DFT results

compound; symmetry; case; method; remark; result
pyrochlore yttrium pyrogermanate; -; temperature: 300, grain: 20, mass of: O, mass: 69.5; Boltzmann equation in the hybrid HSE06, with O's mass set to 69.5; -; "κC/(κP + κC) at T = 300 K (phonon BTE, HSE06, mass substitution on one element) 16.31 %; relative contribution of four-phonon processes to the scattering of heat-carrying modes at 300 K, from the HSE06 Boltzmann transport equation with the atomic mass of one element modified 8.4 %; MFP above which phonons carry half of the heat at 300 K (HSE06 Boltzmann transport, mass of one element altered) 15.0 nm; κL along a at 300 K (HSE06 BTE, one element's mass changed) 5.34 W m-1 K-1; BTE-calculated LTC along the b axis at 300 K using the HSE06 hybrid functional with one element assigned a different mass 5.34 W m-1 K-1; lattice thermal conductivity along the c axis at 300 K (BTE, HSE06) with the atomic mass of one element altered 5.34 W m-1 K-1"
Nb2MnB2; P4/mbm, No. 127; -; r2SCAN meta-GGA; -; E_f -0.6 eV atom⁻¹
ZnIn5O8; F-43m, No. 216; -; r2SCAN, for the best-conducting or the mean polarisation; -; "photon energy at which the imaginary part of the interband dielectric function reaches 1 (highest-conductivity polarization or polarization average) 0.48 eV; lowest plasmon energy for the most conductive or the average polarisation 1.66 eV"
SrLaZnRuO6; Pc; -; HSE06 hybrid DFT; -; "calculated Eg (direct) 2.71 eV; calculated SOC-corrected band gap 2.59 eV"
Mg2HgSe3; Cc, No. 9; -; strained cells' levels (r2SCAN, without spin-orbit coupling); -; hole deformation potential 1.6 eV
NaZn2InTe4; I-42m; -; r2SCAN+rVV10; -; "rigidity modulus 11 GPa; tensile modulus 29 GPa"
CaTi2SnO6; Pmn21; gap: G0W0, wavelength: 633, thickness: 500; G₀W₀@r2SCAN; -; calculated G0W0 band gap to which the spectrum is shifted 2.66 eV
Ba3Pt4Bi4; Immm, No. 71; -; r2SCAN+rVV10; -; "crystal density 10.63 g/cm³; decomposition energy ΔEd (compound minus competing phases) 37 meV/atom; E_coh per atom 4.51 eV atom⁻¹; density of states at the Fermi level 0.39 per eV per atom"
CsY3Cu2Te6; C2/m, No. 12; -; r2SCAN meta-GGA; -; "crystal density 5.41 g/cm³; decomposition energy ΔEd (compound minus competing phases) 10 meV/atom; E_coh per atom 4.16 eV atom⁻¹"
Pd4SnSb3; Imm2, No. 44; -; Ziman's formula (on r2SCAN's electron-phonon coupling, with PBEsol's spin-orbit correction); -; temperature coefficient of the phonon-limited resistivity at 300 K (r2SCAN, with any spin-orbit correction) 0.344 % per K
Sr3Ni2O5; Immm, No. 71; gap: HSE06, wavelength: 450, period: 181, width: 54, height: 272; r2SCAN, with independent particles; -; "n (film, λ = 450 nm) 2.05; imaginary refractive index k of the film at 450 nm 0.45"
KSn; I41/acd; temperature: 600, carriers: holes, doping: 19; AMSET, without screening, in r2SCAN with spin-orbit coupling; -; "hole mobility at 600 K (AMSET) 6 cm² V⁻¹ s⁻¹; Seebeck coefficient calculated with AMSET at 600 K and a hole concentration of 10¹⁹ cm⁻³ 360 μV/K; (S²σ)_max for hole doping (AMSET, T = 600 K) 2.4 μW/(cm K²)"
Cu2CdGeSe2S2; Pmn2_1, No. 31; (010) slab; r2SCAN meta-GGA; -; surface energy per unit area 0.2 J m⁻²
Nd2GeBr2; P-3m1, No. 164; -; HSE06+D3; 4f levels left out; "calculated Eg (direct) 0.66 eV; calculated SOC-corrected band gap 0.28 eV"
NaGe3P3; Pmc2_1, No. 26; -; r2SCAN meta-GGA; -; net magnetization 0.0 μ_B/atom
ZnZrN2; Pna2_1, No. 33; (110) slab; r2SCAN meta-GGA; -; ionization potential (IP) 4.7 eV